First-principles data

With MACE-MPA-0 (machine-learned potential), we obtain for AlIn3O6 [R3] a bulk elastic modulus of 165 GPa.
Calculations on monoclinic Zr3Si3N8 [C2, no. 5] with MACE-MPA-0 (machine-learned potential) yield a bulk elastic modulus of 141 GPa.